DFT results

Q: What does hybrid DFT (HSE06) give for O on C's site next to P on Si's site in 3C-SiC (space group F-43m)?
A: The pairing energy (O_C•• + P_Si• -> (O_C–P_Si)•••, positive if bound) is -1.69 eV, the pairing energy (O_C• + P_Si• -> (O_C–P_Si)••, positive if bound) is -0.11 eV and the pairing energy (O_C× + P_Si• -> (O_C–P_Si)•, positive if bound) is 1.07 eV.

Task: estimate the RPA+ on HSE06's orbitals result for Ge hopping between interstitial positions in GaP (q=+2).
Answer: E_m (3D) 1.21 eV

Task: estimate the DFT (r2SCAN) result for the (110) surface of Hf2AlSi2 (space group Immm) (ending in half a plane of Al over Si).
Answer: specific surface energy 1.49 J/m^2

Q: What does hybrid DFT (HSE06) give for the (100) surface of LaCuZr2N4 (space group Cmcm) (ending in LaCuZr2N4 over LaCuZr2N4, from the bulk band edges)?
A: The EA is 2.82 eV.

Task: estimate the DFT (r2SCAN) result for Ba3Co(CN)3(11-20) (space group P6_3/m) (N termination above Ba, CN and Ba, from the bulk band edges).
Answer: IP 1.93 eV

Q: What does r2SCAN with HSE06 band edges give for Li_Hg in HgZn2S3 (space group Fdd2) (growth conditions giving the lowest defect formation energy) (remark: further charges may be stable)?
A: The defect formation energy at mid-gap is 0.05 eV.

Task: estimate the r2SCAN+U result for MgVO3(010) (space group Cmcm) (O termination above MgV).
Answer: energy of filled surface states above the top of the valence band 0.40 eV and isotropic surface stress f (tensile positive) -1.1 N/m

Q: What does hybrid DFT (HSE06) give for H_i in wolframite-type InVO4 (space group P2/c)?
A: The transition level ε(+/0) measured from the VBM is 1.94 eV and the transition level ε(+/0) measured down from the CBM is 1.10 eV.

Task: estimate the r2SCAN with HSE06 band edges result for O_i in pretulite (ScPO4) (remark: further charges may be stable).
Answer: ZPL energy for hole capture by the -2 charge state 3.44 eV, Franck–Condon shift for hole capture at charge -2 1.53 eV, vertical emission energy for radiative hole capture by the -2 state 1.91 eV and free-to-bound emission linewidth at 300 K (hole capture in charge state -2) 0.78 eV

Task: estimate the DFT (r2SCAN) result for C1b MnAuSb(111) (Sb termination above Au).
Answer: workfunction 5.04 eV

Task: estimate the r2SCAN with HSE06 band edges result for Zn_Be in ZnBe2Se3 (space group Cc) (under growth conditions most conducive to the defect, on the 4a site at (0.0, 0.25, 0.5)).
Answer: formation energy at the VBM for charge state 0 0.11 eV and formation energy at the VBM for charge state -2 7.91 eV

Task: estimate the DFT (r2SCAN) result for Tb2FeGa8(101) (space group P4/mmm) (a half layer of Ga termination above Ga and Tb) (remark: 4f moments left out).
Answer: Fe magnetic moment (topmost sites, within atomic spheres) 2.36 μB

Task: estimate the r2SCAN+rVV10 result for a random solid solution of Fe0.375Pb0.625S (space group Fm-3m) (remark: The cell didn't keep the structure that is given, since its atoms moved up to 1.3 Å from their sites and it was strained by 6%, so its values are those of a distorted form).
Answer: atomic volume 23.5 Å³ per atom

Task: estimate the DFT (r2SCAN) result for MgZr2Ti(100) (space group P4/mmm) (a half layer of MgTi termination above 2 Zr).
Answer: isotropic surface stress f (tensile positive) 1.5 N/m

Task: estimate the DFT (r2SCAN) result for Zr5CN4(10-11) (space group R-3m) (N termination above Zr and N).
Answer: workfunction 3.67 eV

Q: What does r2SCAN with HSE06 band edges give for V_Sb in LaSb5O12 (space group R-3m) (6c site (0, 0, 0.35))?
A: The transition level ε(2+/+) measured from the VBM is 0.45 eV and the transition level ε(2+/+) measured down from the CBM is 4.25 eV.